Computed values

- tetragonal RuNi2Hf3 in P4/mmm, No. 123: r2SCAN L* (CIELAB colour) 73, a* coordinate in CIELAB color space 0.00, b* (CIELAB color) 5, chroma (C*_ab) 5
- Y4Ni2Ag5 in P2/m: r2SCAN L* (CIELAB colour) 80, a* coordinate in CIELAB color space -1, b* (CIELAB color) 6, chroma (C*_ab) 6
- Ag6Au5Sb in C2/m: r2SCAN L* (CIELAB colour) 88, a* coordinate in CIELAB color space 1, b* (CIELAB color) 10, chroma (C*_ab) 10
- tetragonal Ni4MgSi2 in I4/mcm, No. 140: r2SCAN L* (CIELAB colour) 76, a* coordinate in CIELAB color space 3, b* (CIELAB color) 12, chroma (C*_ab) 12
- NiPd3Te2 in Ibam: r2SCAN L* (CIELAB colour) 73, a* coordinate in CIELAB color space 7, b* (CIELAB color) 6, chroma (C*_ab) 9
- tetragonal Ga2PtRh in P4/mmm, No. 123: r2SCAN L* (CIELAB colour) 74, a* coordinate in CIELAB color space 1, b* (CIELAB color) 0.00, chroma (C*_ab) 1
- hexagonal La3BaSe4 in P63/mmc, No. 194: r²SCAN+rVV10 L* (CIELAB colour) 46, a* coordinate in CIELAB color space -7, b* (CIELAB color) 11, chroma (C*_ab) 13
- SrCu2AgSb2 in P-3m1: r2SCAN L* (CIELAB colour) 69, a* coordinate in CIELAB color space -4, b* (CIELAB color) -5, chroma (C*_ab) 7
- rhombohedral Sc8GeSe4S3 in R-3m, No. 166: r2SCAN L* (CIELAB colour) 62, a* coordinate in CIELAB color space -3, b* (CIELAB color) 5, chroma (C*_ab) 6
- orthorhombic GaAu3Ba2 in Pmm2, No. 25: r2SCAN L* (CIELAB colour) 73, a* coordinate in CIELAB color space 4, b* (CIELAB color) -1, chroma (C*_ab) 4
- rhombohedral Ga2Pd4MgSc in R-3m, No. 166: r2SCAN L* (CIELAB colour) 74, a* coordinate in CIELAB color space -2, b* (CIELAB color) 5, chroma (C*_ab) 5
- hexagonal Ga2Ir3Mg3B in P-62m, No. 189: r2SCAN L* (CIELAB colour) 74, a* coordinate in CIELAB color space -3, b* (CIELAB color) -2, chroma (C*_ab) 4